## Pm-3m Ti3AlN(111) on C2/c SnNb2O6(100)
r2SCAN+rVV10 results
remark: this method failed a lab check: work of separation
work of separation per unit area: 1.90 J m-2

## Pm-3n Nb3Sn(100) on Pm-3n W(100)
r2SCAN+rVV10 results
work of separation per unit area: 6.56 J m-2
shortest interatomic distance across the interface: 2.53 Å
ΔΦ (Nb3Sn relative to W): -1.57 eV

## Immm Sr2PdO3(001) on P63/mmc MoTe2(0001)
r2SCAN+rVV10 results
work of separation per unit area: 0.42 J m-2
shortest interatomic distance across the interface: 3.32 Å
interface dipole barrier: -1.00 eV

## P6/mmm YGa2(11-20) on R-3m Pt3Te4(0001)
r2SCAN+rVV10 results
work of separation per unit area: 1.35 J m-2
shortest interatomic distance across the interface: 2.65 Å
ΔΦ (YGa2 relative to Pt3Te4): -0.41 eV

## F-43m InAs(110) on Ibam SiSe2(010)
r2SCAN+rVV10 results
work of separation per unit area: 0.20 J m-2
shortest interatomic distance across the interface: 3.32 Å
interface dipole barrier: 0.30 eV

## P-3m1 La2O3(0001) on P42/mmc PtS(101)
r2SCAN+rVV10 results
work of separation per unit area: 1.47 J m-2
shortest interatomic distance across the interface: 2.01 Å
interface dipole barrier: -1.63 eV

## P63/mmc Co(0001) on Fm-3m MgO(100)
r2SCAN+rVV10 results
remark: this method failed a lab check: work of separation
work of separation per unit area: 0.91 J m-2

## Im-3m W(110) on P63/mmc Zn(0001)
r2SCAN+rVV10 results
work of separation per unit area: 3.19 J m-2
shortest interatomic distance across the interface: 2.60 Å
ΔΦ (W relative to Zn): 0.63 eV

## CuZn(110) on N-ended MoN(11−20) (δ-MoN structure)
r2SCAN+rVV10 results
interface separation energy: 1.12 J m-2
adhesion energy W_ad (capped at twice the metal's surface energy): 1.12 J m-2
contact angle (CA): 108 degrees
interfacial distance: 1.09 Å

## CuPd(110) deposited on KTaO3(110)
r2SCAN+rVV10 results
remark: this method failed a lab check: a work of adhesion's change between two substrates
interface separation energy: 0.89 J m-2
adhesion energy W_ad (capped at twice the metal's surface energy): 0.89 J m-2
contact angle (CA): 123 degrees

## Fd-3m YPt2(100) on Pm-3m LaPd3(100)
r2SCAN+rVV10 results
work of separation per unit area: 3.40 J m-2
shortest interatomic distance across the interface: 2.60 Å
ΔΦ (YPt2 relative to LaPd3): -1.41 eV

## W(110) on ZnO(10−10) (wurtzite structure)
r2SCAN+rVV10 results
remark: this method failed a lab check: a work of adhesion's change between two substrates
interface separation energy: 2.36 J m-2
adhesion energy W_ad (capped at twice the metal's surface energy): 2.36 J m-2
contact angle (CA): 113 degrees

## Fm-3m LaSe(100) on F-43m YPtSb(100)
r2SCAN+rVV10 results
remark: this method failed a lab check: work of separation
work of separation per unit area: 1.06 J m-2

## F-43m CdSe(110) on Pnma GdAlO3(001)
r2SCAN+rVV10 results
work of separation per unit area: 0.66 J m-2
shortest interatomic distance across the interface: 2.20 Å
interface dipole barrier: 0.49 eV

## Ru(0001) deposited on AlF3(10−10)
r2SCAN+rVV10 results
remark: this method failed a lab check: a work of adhesion's change between two substrates
interface separation energy: 0.21 J m-2
adhesion energy W_ad (capped at twice the metal's surface energy): 0.21 J m-2
contact angle (CA): 159 degrees

## Pd(001) deposited on WC-terminated W2C(110)
r2SCAN+rVV10 results
interface separation energy: 4.18 J m-2
adhesion energy W_ad (capped at twice the metal's surface energy): 4.18 J m-2
contact angle (CA): 6 degrees
interfacial distance: 1.57 Å

## P21/m TaSe3(10-1) on Fm-3m TaN(100)
r2SCAN+rVV10 results
work of separation per unit area: 0.91 J m-2
shortest interatomic distance across the interface: 2.54 Å
ΔΦ (TaSe3 relative to TaN): 2.08 eV

## Pnma NiSi(111) on I4/mmm ZrH2(101)
r2SCAN+rVV10 results
work of separation per unit area: 2.86 J m-2
shortest interatomic distance across the interface: 1.63 Å
ΔΦ (NiSi relative to ZrH2): 0.72 eV

## P63/mmc V2AlC(0001) on P-3m1 ThCu2P2(0001)
r2SCAN+rVV10 results
remark: this method failed a lab check: work of separation
work of separation per unit area: 3.08 J m-2

## Pna21 BeSiN2(010) on P3221 CaIr2P2(10-10)
r2SCAN+rVV10 results
work of separation per unit area: 1.73 J m-2
shortest interatomic distance across the interface: 2.09 Å
interface dipole barrier: 1.89 eV

## P63/mmc Ti(0001) on Pm-3n W(100)
r2SCAN+rVV10 results
work of separation per unit area: 5.42 J m-2
shortest interatomic distance across the interface: 2.40 Å
ΔΦ (Ti relative to W): 0.21 eV

## Fm-3m PbSe(100) on I4/m Ba2CaWO6(110)
r2SCAN+rVV10 results
work of separation per unit area: 1.02 J m-2
shortest interatomic distance across the interface: 2.34 Å
interface dipole barrier: 2.16 eV

## P4/nmm BiOBr(001) on I-4 ZnIn2Se4(100)
r2SCAN+rVV10 results
work of separation per unit area: 0.19 J m-2
shortest interatomic distance across the interface: 3.57 Å
interface dipole barrier: 0.33 eV

## Pa-3 RuSe2(100) on Pnma MoO3(100)
r2SCAN+rVV10 results
work of separation per unit area: 0.32 J m-2
shortest interatomic distance across the interface: 2.20 Å
interface dipole barrier: -1.55 eV